Simulation summary

Calculations on AlRh3Fe2 (Cmmm, No. 65) with r2SCAN yield a volume dependence of the magnetic moment, ∂ln m/∂ln V of 0.35 and a bulk modulus of 212 GPa.
With r2SCAN, we obtain for ZrScSe2 (Imm2, No. 44) a volume dependence of the magnetic moment, ∂ln m/∂ln V of 0.72 and a bulk modulus of 104 GPa.
With r2SCAN, we obtain for CoLa (P63/mmc, No. 194) a volume dependence of the magnetic moment, ∂ln m/∂ln V of 1.46 and a bulk modulus of 57.7 GPa.
Calculations on NbCo2B (P21/c) with r2SCAN yield a volume dependence of the magnetic moment, ∂ln m/∂ln V of 3.50 and a bulk modulus of 240 GPa.
Calculations on TbCoSi (P4/nmm) with r2SCAN (remark: 4f moments left out) yield a volume dependence of the magnetic moment, ∂ln m/∂ln V of 2.06 and a bulk modulus of 93.6 GPa.
Calculations on Nb3CrS6 (P6322, No. 182) with r2SCAN yield a volume dependence of the magnetic moment, ∂ln m/∂ln V of 0.92 and a bulk modulus of 87.1 GPa.
Calculations on MnFrBr3 (P63/mmc, No. 194) with r²SCAN+U+rVV10 yield a volume dependence of the magnetic moment, ∂ln m/∂ln V of 0.05 and a bulk modulus of 17.9 GPa.
With r2SCAN, we obtain for PtNi6Sb (Fm-3m, No. 225) a volume dependence of the magnetic moment, ∂ln m/∂ln V of 1.68 and a bulk modulus of 195 GPa.